With DFT-r2SCAN, we obtain for N3 Sn3 Y4 Zr2 (C2/c) a mean Bader effective charge Q_B of Y of 1.62 e, a mean Bader effective charge Q_B of Zr of 1.53 e, a mean Bader effective charge Q_B of Sn of -1.16 e and a mean Bader effective charge Q_B of N of -2.02 e.

With DFT-r2SCAN, we obtain for La3 Si1 (Cmcm) a mean Bader effective charge Q_B of La of 0.64 e and a mean Bader effective charge Q_B of Si of -1.93 e.